| formula | system | functional | remark | result |
|---|---|---|---|---|
| amorphous indium gallium oxide with an atomic In:Ga ratio of 1:5 | O atom (bonded to 3 Ga; 3.46 Å from the defect) at an O vacancy with one H 2.2 Å away (charge -1; as H on metal; the missing O was bonded to 3 Ga; the metals nearest to the vacant site are Ga at 1.5 Å, Ga at 1.6 Å, Ga at 2.2 Å, In at 3.2 Å and Ga at 3.4 Å) | HSE06 on r²SCAN geometries | such values missed their lab check; a learned potential made the glass; metals trap two of the electrons, and in HSE06 such forms are almost never as stable as charge +1 | quadrupole coupling C_Q of ¹⁷O 5.34 MHz |
| InGaZnO₄ in the amorphous phase | O atom (bonded to 2 Ga and 1 Zn; 3.71 Å from the defect) at interstitial H (charge -1; as H on metal; nearest metals Zn at 1.6 Å, In at 1.9 Å, Zn at 2.5 Å, Ga at 3.5 Å and Ga at 3.5 Å) | LAK on r²SCAN geometries | such values missed their lab check; a learned potential made the glass; usually not the lowest form at this charge | quadrupole coupling C_Q of ¹⁷O -4.15 MHz |
| amorphous indium gallium oxide with an atomic In:Ga ratio of 1:2 | O atom (bonded to 2 In and 1 Ga; 2.57 Å from the defect) at an O vacancy holding one H (charge +1; as H on metal; the missing O was bonded to 1 In and 3 Ga; nearest metals Ga at 1.9 Å, Ga at 1.9 Å, Ga at 2.2 Å, In at 2.3 Å and Ga at 3.4 Å) | r²SCAN | such values missed their lab check; a learned potential made the glass | quadrupole coupling C_Q of ¹⁷O -4.05 MHz; field-gradient asymmetry η 0.71 |
| amorphous In-Ga-Zn oxide (In:Ga:Zn = 4:1:1) | O atom (bonded to 1 In, 1 Ga and 2 Zn; 3.95 Å from the defect) at an O vacancy with one H 3.2 Å away (charge -1; as H on metal; the missing O was bonded to 2 In, 1 Ga and 1 Zn; the metals nearest to the vacant site are Ga at 1.5 Å, In at 1.9 Å, In at 2.1 Å, Ga at 3.7 Å and In at 3.8 Å) | r²SCAN | such values missed their lab check; a learned potential made the glass; it may ionize in a larger cell; metals trap two of the electrons, and in HSE06 such forms are almost never as stable as charge +1; includes a lasting rearrangement of the glass | quadrupole coupling C_Q of ¹⁷O -3.17 MHz; field-gradient asymmetry η 0.87 |
| amorphous indium gallium oxide with an atomic In:Ga ratio of 2:1 | O atom (bonded to 2 In and 1 Ga; 3.02 Å from the defect) at an O vacancy (charge 0; the missing O was bonded to 4 In; nearest metals In at 1.6 Å, In at 2.2 Å, In at 2.2 Å, In at 2.6 Å and In at 3.6 Å) | HSE06 on r²SCAN geometries | such values missed their lab check; a learned potential made the glass | quadrupole coupling C_Q of ¹⁷O 4.50 MHz |
| amorphous 1:3:6 indium-gallium-zinc oxide | O atom (bonded to 2 Ga and 1 Zn; 2.57 Å from the defect) at interstitial H (charge -1; as a hydroxyl; nearest metals Zn at 2.4 Å, In at 2.6 Å, Ga at 2.6 Å, Ga at 2.6 Å and Zn at 2.7 Å) | LAK on r²SCAN geometries | such values missed their lab check; a learned potential made the glass; metals trap two of the electrons, and in HSE06 such forms are almost never as stable as charge +1 | quadrupole coupling C_Q of ¹⁷O 4.75 MHz |
| amorphous Ga-Zn oxide (Ga:Zn = 1:2) | O atom (bonded to 2 Ga and 1 Zn; 3.70 Å from the defect) at interstitial H (charge -1; as a hydroxyl; nearest metals Ga at 2.5 Å, Zn at 2.6 Å, Zn at 2.7 Å, Zn at 2.8 Å and Ga at 2.8 Å) | LAK on r²SCAN geometries | such values missed their lab check; a learned potential made the glass; metals trap two of the electrons, and in HSE06 such forms are almost never as stable as charge +1 | quadrupole coupling C_Q of ¹⁷O 4.84 MHz |
| amorphous indium zinc oxide with an atomic In:Zn ratio of 5:1 | O atom (bonded to 4 In at 2.15 to 2.23 Å), melt-quench model no. 3, without defects | r²SCAN with semicore states | such values missed their lab check; a learned potential made the glass | quadrupole coupling C_Q of ¹⁷O -2.76 MHz |
| amorphous indium zinc oxide with an atomic In:Zn ratio of 2:1 | O atom (bonded to 3 In and 2 Zn; to 2 In and 2 Zn without the defect; 3.27 Å from the defect) at an O vacancy (charge +2; the missing O was bonded to 2 In and 1 Zn; nearest metals In at 2.1 Å, Zn at 2.4 Å, In at 3.0 Å, Zn at 3.0 Å and In at 3.2 Å) | r²SCAN | such values missed their lab check; a learned potential made the glass; includes a lasting rearrangement of the glass | quadrupole coupling C_Q of ¹⁷O 1.58 MHz; field-gradient asymmetry η 0.58 |
| amorphous Ga2O3 | O atom (bonded to 3 Ga; 3.62 Å from the defect) at an O vacancy (charge 0; the missing O was bonded to 3 Ga; nearest metals Ga at 1.4 Å, Ga at 1.7 Å, Ga at 2.3 Å, Ga at 3.3 Å and Ga at 3.4 Å) | LAK on r²SCAN geometries | such values missed their lab check; a learned potential made the glass; includes a lasting rearrangement of the glass | quadrupole coupling C_Q of ¹⁷O 5.30 MHz |
| amorphous In-Zn oxide (In:Zn = 1:3) | O atom (bonded to 3 In; to 4 In without the defect; 2.90 Å from the defect) at an O vacancy with one H 2.1 Å away (charge -1; as H on metal; the missing O was bonded to 2 In and 2 Zn; the metals nearest to the vacant site are Zn at 1.7 Å, In at 2.0 Å, Zn at 2.3 Å, In at 2.6 Å and Zn at 2.6 Å) | HSE06 on r²SCAN geometries | such values missed their lab check; a learned potential made the glass; it may ionize in a larger cell; metals trap two of the electrons, and in HSE06 such forms are almost never as stable as charge +1 | quadrupole coupling C_Q of ¹⁷O 4.59 MHz |
| amorphous indium zinc oxide with an atomic In:Zn ratio of 1:1 | O atom (bonded to 3 In and 1 Zn; 3.68 Å from the defect) at interstitial H (charge -1; as a hydroxyl; nearest metals Zn at 2.4 Å, Zn at 2.5 Å, Zn at 2.8 Å, Zn at 2.8 Å and Zn at 2.8 Å) | LAK on r²SCAN geometries | such values missed their lab check; a learned potential made the glass; it may ionize in a larger cell; metals trap two of the electrons, and in HSE06 such forms are almost never as stable as charge +1 | quadrupole coupling C_Q of ¹⁷O -2.12 MHz |
| amorphous indium zinc oxide with an atomic In:Zn ratio of 1:2 | O atom (bonded to 4 In; 2.77 Å from the defect) at interstitial H (charge -1; as H on metal; nearest metals Zn at 1.6 Å, In at 2.2 Å, Zn at 2.4 Å, In at 3.1 Å and Zn at 3.1 Å) | HSE06 on r²SCAN geometries | such values missed their lab check; a learned potential made the glass; usually not the lowest form at this charge | quadrupole coupling C_Q of ¹⁷O -2.82 MHz |
| amorphous gallium zinc oxide with an atomic Ga:Zn ratio of 1:5 | O atom (bonded to 1 Ga and 3 Zn; 3.69 Å from the defect) at interstitial H (charge -1; as a hydroxyl; nearest metals Ga at 2.2 Å, Ga at 2.5 Å, Zn at 2.6 Å, Zn at 2.6 Å and Zn at 2.9 Å) | r²SCAN | such values missed their lab check; a learned potential made the glass; it may ionize in a larger cell; metals trap two of the electrons, and in HSE06 such forms are almost never as stable as charge +1 | quadrupole coupling C_Q of ¹⁷O 3.49 MHz; field-gradient asymmetry η 0.32 |
| amorphous In-Ga-Zn oxide (In:Ga:Zn = 1:4:1) | O atom (bonded to 1 Ga and 2 Zn; 1.92 Å from the defect) at interstitial H (charge +1; as a hydroxyl; nearest metals Ga at 2.4 Å, Zn at 2.5 Å, In at 2.6 Å, In at 2.8 Å and Zn at 3.4 Å) | r²SCAN | such values missed their lab check; a learned potential made the glass | quadrupole coupling C_Q of ¹⁷O -2.70 MHz; field-gradient asymmetry η 0.45 |
| amorphous 3:1:2 indium-gallium-zinc oxide | O atom (bonded to 1 In and 3 Zn; 3.38 Å from the defect) at an O vacancy (charge +2; the missing O was bonded to 2 In and 1 Zn; nearest metals Zn at 2.2 Å, In at 2.6 Å, In at 2.6 Å, Zn at 2.9 Å and In at 3.1 Å) | LAK on r²SCAN geometries | such values missed their lab check; a learned potential made the glass | quadrupole coupling C_Q of ¹⁷O 2.60 MHz |
| amorphous In-Ga-Zn oxide (In:Ga:Zn = 5:1:3) | O atom (bonded to 2 In and 1 Ga at 1.83 to 2.18 Å), defect-free, quenched sample 5 | LAK on r²SCAN geometries | such values missed their lab check; a learned potential made the glass | quadrupole coupling C_Q of ¹⁷O 4.93 MHz |
| amorphous In-Ga-Zn oxide (In:Ga:Zn = 1:1:4) | O atom (bonded to 1 Ga and 2 Zn; 2.59 Å from the defect) at an O vacancy holding one H (charge -1; as H on metal; the missing O was bonded to 1 In and 2 Zn; nearest metals Zn at 1.6 Å, Zn at 1.8 Å, In at 1.8 Å, Zn at 2.8 Å and In at 2.9 Å) | LAK on r²SCAN geometries | such values missed their lab check; a learned potential made the glass; metals trap two of the electrons, and in HSE06 such forms are almost never as stable as charge +1 | quadrupole coupling C_Q of ¹⁷O 3.93 MHz |
| amorphous 3:1:1 indium-gallium-zinc oxide | O atom (neighbours Zn at 1.91 Å (which has 4 O), In at 2.04 Å (4 O), In at 2.11 Å (5 O); 2.33 Å from the defect) at an O vacancy (charge 0; the missing O was bonded to 2 In and 2 Zn; nearest metals Zn at 1.5 Å, In at 1.9 Å, In at 2.3 Å, Zn at 2.3 Å and Zn at 3.5 Å) | HSE06 on r²SCAN geometries | such values missed their lab check; a learned potential made the glass; it may ionize in a larger cell | quadrupole coupling C_Q of ¹⁷O 5.66 MHz; field-gradient asymmetry η 0.55 |
| amorphous indium zinc oxide with an atomic In:Zn ratio of 1:5 | O atom (bonded to 2 In and 2 Zn; 2.62 Å from the defect) at interstitial H (charge +1; as a hydroxyl; nearest metals Zn at 2.4 Å, Zn at 2.5 Å, Zn at 2.5 Å, Zn at 2.6 Å and In at 2.7 Å) | HSE06 on r²SCAN geometries | such values missed their lab check; a learned potential made the glass | quadrupole coupling C_Q of ¹⁷O 3.09 MHz |
| amorphous 1:3:2 indium-gallium-zinc oxide | O atom (bonded to 2 Ga and 1 Zn; to 1 In, 2 Ga and 1 Zn without the defect; 3.48 Å from the defect) at an O vacancy (charge 0; the missing O was bonded to 2 In, 1 Ga and 1 Zn; nearest metals In at 1.8 Å, Zn at 1.9 Å, In at 2.3 Å, Zn at 3.2 Å and Ga at 3.2 Å) | r²SCAN | such values missed their lab check; a learned potential made the glass; includes a lasting rearrangement of the glass | quadrupole coupling C_Q of ¹⁷O 4.03 MHz; field-gradient asymmetry η 0.64 |
| amorphous 5:1:6 indium-gallium-zinc oxide | O atom (bonded to 3 In and 1 Zn; 3.53 Å from the defect) at an O vacancy (charge +2; the missing O was bonded to 2 In and 2 Zn; nearest metals In at 2.2 Å, Zn at 2.5 Å, Zn at 2.5 Å, Zn at 2.9 Å and Zn at 3.2 Å) | HSE06 on r²SCAN geometries | such values missed their lab check; a learned potential made the glass; includes a lasting rearrangement of the glass; the sign means little, as η is near 1 | quadrupole coupling C_Q of ¹⁷O 3.01 MHz |
| In₂O₃ in the amorphous phase | O atom (bonded to 4 In; 2.58 Å from the defect) at interstitial H (charge -1; as H on metal; nearest metals In at 1.8 Å, In at 2.0 Å, In at 2.9 Å, In at 3.1 Å and In at 3.1 Å) | HSE06 on r²SCAN geometries | such values missed their lab check; a learned potential made the glass; usually not the lowest form at this charge; includes a lasting rearrangement of the glass | quadrupole coupling C_Q of ¹⁷O 1.87 MHz |
| amorphous indium gallium oxide with an atomic In:Ga ratio of 3:1 | O atom (bonded to 3 In and 1 Ga; 3.71 Å from the defect) at interstitial H (charge -1; as a hydroxyl; nearest metals In at 2.5 Å, In at 2.5 Å, In at 2.6 Å, In at 2.8 Å and In at 3.2 Å) | r²SCAN | such values missed their lab check; a learned potential made the glass; metals trap two of the electrons, and in HSE06 such forms are almost never as stable as charge +1; includes a lasting rearrangement of the glass | quadrupole coupling C_Q of ¹⁷O 3.57 MHz; field-gradient asymmetry η 0.63 |